Simulation summary

| compound | space group | system | functional | remark | result |
|---|---|---|---|---|---|
| tetragonal LiGeBO4 | I-4 | Ge vacancy, in the growth regime where the defect forms most readily | r2SCAN with HSE06 band edges | - | formation energy at the VBM for charge state +4 0.95 eV; formation energy at the VBM for charge state +3 1.15 eV; formation energy at the VBM for charge state +2 2.10 eV; formation energy at the VBM for charge state +1 3.89 eV; formation energy at the VBM for charge state 0 6.12 eV; formation energy at the VBM for charge state -1 9.67 eV |
| rhombohedral K3CO3F | R-3c | interstitial K | r2SCAN with HSE06 band edges | further charges may be stable | number of unpaired spins in charge state +1 0.00; number of unpaired spins in charge state 0 1 |
| La4MgRu | F-43m | neutral Mg vacancy, Mg-rich | r2SCAN | - | ΔE_f 1.37 eV |
| monoclinic Al7BN8 | Cm | Zr-for-Al substitution, Wyckoff 4b, (x, y, z) = (0.34, 0.24, 0.17) | r2SCAN with HSE06 band edges | - | ZPL energy for hole capture by the 0 charge state 3.77 eV; d_FC (hole capture, initial charge state 0) 0.92 eV; average phonon energy ⟨ħω⟩ for hole trapping at a defect of charge 0 85 meV; lower limit of the Huang-Rhys parameter for hole capture at q = 0 10.9; ΔE_b (classical, nonradiative hole capture, q = 0) 2.19 eV; peak emission energy E_em for hole capture at charge 0 (if radiative) 2.85 eV |
| monoclinic HfO2 | P21/c | S on O's site next to interstitial Li | PBE0 | S_O–Li_i(+5) may not be converged; a level of S_O–Li_i may be missing | association energy (energy released on pairing) for (S_O–Li_i) (q = +5) formed from S_O (q = +4) + Li_i (q = +1) -0.52 eV |
| monoclinic C10H8Cl4O6Pb | C2/c | H vacancy, Wyckoff site 8f, x = 0.23, y = 0.42, z = 0.75 | HSE06 | - | (+/0) level relative to the valence band maximum 2.78 eV; (+/0) level's depth below the conduction band minimum 1.89 eV; (0/−) level relative to the valence band maximum 3.47 eV; (0/−) level's depth below the conduction band minimum 1.20 eV |
| monoclinic IrRhSr2O6 | C2/m | (310) surface plane, outermost layer Sr, subsurface O | r2SCAN | - | isotropic surface stress f (tensile positive) 1.4 N/m |
| lacunar spinel Ta4GaSe8 | - | (111) surface plane, outermost layer Ta, subsurface 3 Se and, on the other side, outermost layer Ga, subsurface Se | r2SCAN | - | γ_avg 0.56 J/m^2; mean tensile surface stress averaged over in-plane directions -0.2 N/m |
| chalcopyrite beryllium silicon nitride | I-42d | Al-for-Si substitution | r2SCAN with HSE06 band edges | further charges may be stable | (0/−) level relative to the valence band maximum 0.95 eV; (0/−) level's depth below the conduction band minimum 3.92 eV |
| Zr3O | R32 | (11-26) surface, ending in O over 3 Zr and, on the other side, ending in 3 Zr over O | r2SCAN | - | γ_avg 1.81 J/m^2; mean tensile surface stress averaged over in-plane directions 1.8 N/m |
| Hg2GeO4 | Fddd | N on O's site, in equilibrium with the phases into which the crystal would decompose | r2SCAN+rVV10 with HSE06 band edges | - | E_form (E_F at midgap) 4.20 eV |
| hexagonal Au5Rb | P6/mmm | (11-21) surface plane, outermost layer a half-occupied layer of Au, subsurface RbAu4 | r2SCAN | - | work function φ 3.88 eV |